## Be2Al3BS8 [P-4]
HSE06 results
E_form: -1.1 eV/atom

## Sc3MgZr4Tc16 [P3m1, no. 156], spin-orbit: if heavy
anisotropic Eliashberg theory in r2SCAN results
anisotropic Eliashberg Tc (r2SCAN, with any spin-orbit correction): 18.9 K

## Cs2I4O11 [P2_1, no. 4]
HSE06 results
E_form: -0.6 eV/atom

## HgHfF6 [R-3, no. 148]
r2SCAN results
shear modulus G: 10 GPa
Young's modulus: 22 GPa

## HgTaHS2 [R3m], carriers: electrons, per-atom: 0.05
r2SCAN results
r2SCAN superconducting transition temperature at a doping of 0.05 electrons per atom: 19.9 K
r2SCAN-based critical temperature for superconductivity in anisotropic theory under n-type doping of 0.05 electrons per atom: 22.8 K
r2SCAN λep at 0.05 e⁻/atom doping: 1.79
Allen-Dynes logarithmic average frequency ωln for n-type doping of 0.05 carriers per atom, calculated with r2SCAN: 11.8 meV

## GeSi7C8 [C2, no. 5]
a model fitted to full electron-phonon transport (PBEsol, on bands fitted to HSE06's) results
remark: not converged
optimal orientation-averaged p-type S²σ from a model fitted to full e-ph matrix elements: 120 μW/(cm K²)
highest direction-averaged electron power factor (PF), modelled by a fit to full matrix elements: 120 μW/(cm K²)

## K2ZrO3 [Cmc2_1, no. 36]
r2SCAN results
bulk modulus: 51 GPa

## Rb6MnInO6 [P21], temperature: 300
Boltzmann equation in r2SCAN+U results
remark: without scattering by spins
r2SCAN+U direction-averaged lattice thermal conductivity κL at 300 K: 0.66 W/mK
r2SCAN+U BTE phonon thermal conductivity κph in the direction of poorest heat conduction at 300 K: 0.55 W/mK
r2SCAN+U Boltzmann-transport phonon thermal conductivity anisotropy factor (highest/lowest direction) at T = 300 K: 1.52